First-principles data

Q: What does r2SCAN meta-GGA give for Ta12S7 [P2/c]?
A: The crystal density is 11.58 g cm⁻³, the E_compound − E_competing phases is 27 meV per atom, the E_coh per atom is 6.90 eV/atom and the DOS at EF is 0.15 per eV per atom.

Q: What does r2SCAN meta-GGA give for Gd2RbH2S2 [P63/mmc]?
A: The crystal density is 5.25 g cm⁻³, the E_compound − E_competing phases is 34 meV per atom, the E_coh per atom is 4.26 eV/atom and the DOS at EF is 0.29 per eV per atom.

Task: estimate the r2SCAN+rVV10 result for NbNa3S4 [P-421c].
Answer: crystal density 2.68 g cm⁻³, E_compound − E_competing phases 18 meV per atom and E_coh per atom 4.10 eV/atom

Task: estimate the r2SCAN+rVV10 result for Ir2NiCsTe6 [P-31m].
Answer: crystal density 6.26 g cm⁻³, E_compound − E_competing phases 79 meV per atom, E_coh per atom 3.98 eV/atom and DOS at EF 0.30 per eV per atom

Q: What does r2SCAN meta-GGA give for MnGe [P213]?
A: The crystal density is 7.37 g cm⁻³, the E_compound − E_competing phases is 88 meV per atom, the E_coh per atom is 3.62 eV/atom and the DOS at EF is 0.42 per eV per atom.

Q: What does r2SCAN meta-GGA give for Zr7Hf8BiO32 [Cm]?
A: The crystal density is 8.42 g cm⁻³, the E_compound − E_competing phases is 50 meV per atom and the E_coh per atom is 7.39 eV/atom.

Q: What does r2SCAN+U+rVV10 give for MoSiO5 [P4/n]?
A: The crystal density is 4.12 g cm⁻³ and the E_compound − E_competing phases is 28 meV per atom.

Q: What does optB86b-vdW give for SrTl2Te2 [R-3m]?
A: The crystal density is 6.86 g cm⁻³ and the E_compound − E_competing phases is 30 meV per atom.

Q: What does r2SCAN meta-GGA give for ordered Sn0.75Ge0.25O2 [P21/c]?
A: The crystal density is 6.79 g cm⁻³, the E_compound − E_competing phases is 24 meV per atom and the E_coh per atom is 4.87 eV/atom.

Task: estimate the r2SCAN meta-GGA result for Nb3Al4O14 [P3].
Answer: crystal density 4.72 g cm⁻³, E_compound − E_competing phases 80 meV per atom and E_coh per atom 6.46 eV/atom

Q: What does r2SCAN+rVV10 give for Zr5Te4 [I4/m]?
A: The crystal density is 7.12 g cm⁻³, the E_compound − E_competing phases is -7 meV per atom, the E_coh per atom is 5.42 eV/atom and the DOS at EF is 0.62 per eV per atom.

Q: What does r2SCANh give for V4Al3NiO16 [P-1]?
A: The crystal density is 3.86 g cm⁻³ and the E_compound − E_competing phases is 48 meV per atom.

Q: What does r2SCAN meta-GGA give for trigonal YOF?
A: The crystal density is 5.23 g cm⁻³, the E_compound − E_competing phases is -28 meV per atom and the E_coh per atom is 6.82 eV/atom.
In experiments on it, the density is 5.23 g/cm³ (rhombohedral, powder, X-ray density, X-ray diffraction).

Task: estimate the r2SCAN meta-GGA result for MnBe2N2 [P-3m1].
Answer: crystal density 4.23 g cm⁻³, E_compound − E_competing phases 135 meV per atom and E_coh per atom 4.95 eV/atom

Q: What does r2SCAN meta-GGA give for Co2VAl [Fm-3m]?
A: The crystal density is 6.95 g cm⁻³, the E_compound − E_competing phases is -81 meV per atom, the E_coh per atom is 4.87 eV/atom and the DOS at EF is 0.28 per eV per atom.

Q: What does r2SCAN+rVV10 give for TiNiF8 [P-421m]?
A: The crystal density is 3.76 g cm⁻³, the E_compound − E_competing phases is 20 meV per atom and the E_coh per atom is 4.30 eV/atom.

Q: What does r2SCAN meta-GGA give for Zr20Sb12N3Br [P-31m]?
A: The crystal density is 7.66 g cm⁻³, the E_compound − E_competing phases is 47 meV per atom, the E_coh per atom is 5.44 eV/atom and the DOS at EF is 0.41 per eV per atom.

Task: estimate the r2SCAN meta-GGA result for Rh3S8 [R-3].
Answer: crystal density 5.11 g cm⁻³, E_compound − E_competing phases -27 meV per atom, E_coh per atom 4.12 eV/atom and DOS at EF 0.41 per eV per atom

Q: What does r2SCAN meta-GGA give for NiGe2O6 [Pnnm]?
A: The crystal density is 6.09 g cm⁻³ and the E_coh per atom is 4.73 eV/atom.

Task: estimate the r2SCAN+D4 result for ZrAs3 [Pnma].
Answer: crystal density 6.36 g cm⁻³, E_compound − E_competing phases 52 meV per atom and DOS at EF 0.16 per eV per atom

Task: estimate the r2SCAN meta-GGA result for AgCd2GaS4 [Pmn21].
Answer: crystal density 4.70 g cm⁻³, E_compound − E_competing phases -1 meV per atom and E_coh per atom 3.17 eV/atom
Experimentally, AgCd2GaS4 (Pmn21) has a density of 4.726 g/cm³ (orthorhombic, X-ray density).

Task: estimate the r2SCAN+rVV10 result for CdMgSi2As4 [I-4].
Answer: crystal density 4.37 g cm⁻³, E_compound − E_competing phases -1 meV per atom and E_coh per atom 3.43 eV/atom

Task: estimate the r2SCAN meta-GGA result for PtNiTa [Pmmn].
Answer: crystal density 16.63 g cm⁻³, E_compound − E_competing phases 67 meV per atom, E_coh per atom 6.62 eV/atom and DOS at EF 0.55 per eV per atom

Q: What does r2SCAN+rVV10 give for RbLi2Bi3Se6 [C2/m]?
A: The crystal density is 5.76 g cm⁻³, the E_compound − E_competing phases is 26 meV per atom and the E_coh per atom is 3.15 eV/atom.

Task: estimate the r2SCAN+rVV10 result for Ba2Bi2O5 [P21/c].
Answer: crystal density 7.79 g cm⁻³, E_compound − E_competing phases -37 meV per atom and E_coh per atom 4.80 eV/atom

Task: estimate the r2SCAN meta-GGA result for Sn14RhMg8BiO40 [Pm].
Answer: crystal density 5.59 g cm⁻³, E_compound − E_competing phases 75 meV per atom and E_coh per atom 4.82 eV/atom

Q: What does r2SCAN meta-GGA give for Ti6Au3N4 [P3m1]?
A: The crystal density is 9.58 g cm⁻³, the E_compound − E_competing phases is 63 meV per atom, the E_coh per atom is 5.76 eV/atom and the DOS at EF is 0.39 per eV per atom.

Q: What does r2SCAN+rVV10 give for Y3IrO6 [R-3]?
A: The crystal density is 6.96 g cm⁻³, the E_compound − E_competing phases is 79 meV per atom and the E_coh per atom is 6.87 eV/atom.

Task: estimate the r2SCAN+U result for MoZrO4 [I41/amd].
Answer: crystal density 6.60 g cm⁻³ and E_compound − E_competing phases 46 meV per atom

Task: estimate the DFT (PBEsol) result for CuIr4B3 [I4/mcm].
Answer: crystal density 16.65 g cm⁻³, E_compound − E_competing phases 204 meV per atom and DOS at EF 0.52 per eV per atom

Task: estimate the r2SCAN meta-GGA result for Y2Pb2O7 [Fd-3m].
Answer: crystal density 7.71 g cm⁻³, E_compound − E_competing phases -35 meV per atom and E_coh per atom 5.39 eV/atom

Q: What does r2SCAN meta-GGA give for RuV(BO3)2 [R-3]?
A: The crystal density is 4.95 g cm⁻³, the E_compound − E_competing phases is 50 meV per atom and the E_coh per atom is 6.23 eV/atom.